We ran r2SCAN+U on Cu3Co4O12 in Im-3 and found that its real dielectric function ε1(633 nm) is 11 and its ε″(633 nm) is 7.2.
We ran r2SCAN on Hf6As2S in C2/m and found that its real dielectric function ε1(633 nm) is 2.9 and its ε″(633 nm) is 20.
We ran r2SCAN on Ti2Pd3Cu3 in R32 and found that its real dielectric function ε1(633 nm) is 0.90 and its ε″(633 nm) is 26.
When cubic Tb4PdGa12 in Im-3m, no. 229 is calculated with r2SCAN, the real dielectric function ε1(633 nm) is -3.8 and the ε″(633 nm) is 28.
We ran r2SCAN+rVV10 on tetragonal La2AsS in P4/mmm, no. 123 and found that its real dielectric function ε1(633 nm) is 5.2 and its ε″(633 nm) is 3.1.
When Y2NiAu3 in Pmm2 is calculated with r2SCAN, the real dielectric function ε1(633 nm) is -6.0 and the ε″(633 nm) is 15.
When Ca3LaPt2 in Pmc21 is calculated with r2SCAN, the real dielectric function ε1(633 nm) is -8.1 and the ε″(633 nm) is 13.
When trigonal Hg2SeS in P3m1, no. 156 is calculated with r2SCAN+rVV10, the real dielectric function ε1(633 nm) is 9.0 and the ε″(633 nm) is 3.6.
We ran r2SCAN on Sr2RhAg in P21/m and found that its real dielectric function ε1(633 nm) is -1.2 and its ε″(633 nm) is 15.
We ran r2SCAN+rVV10 on SrCa2InN in P4/mmm and found that its real dielectric function ε1(633 nm) is 3.6 and its ε″(633 nm) is 5.6.
We ran r2SCAN on orthorhombic CeNi4Si in Cmmm, no. 65 and found that its real dielectric function ε1(633 nm) is -8.9 and its ε″(633 nm) is 22.
When hexagonal Pr2Ni12P7 in P-6, no. 174 is calculated with r2SCAN, the real dielectric function ε1(633 nm) is -0.69 and the ε″(633 nm) is 15.
When SrIrCuSi2 in I-4m2 is calculated with r2SCAN, the real dielectric function ε1(633 nm) is -5.5 and the ε″(633 nm) is 6.3.
We ran r2SCAN on hexagonal Ti3Ir2Ga3 in P-62m, no. 189 and found that its real dielectric function ε1(633 nm) is -4.5 and its ε″(633 nm) is 32.
We ran r2SCAN on trigonal Co2Si3 in P-3m1, no. 164 and found that its real dielectric function ε1(633 nm) is 10 and its ε″(633 nm) is 16.
When tetragonal BaSr2LaPt in P4/mmm, no. 123 is calculated with r2SCAN, the real dielectric function ε1(633 nm) is -2.8 and the ε″(633 nm) is 11.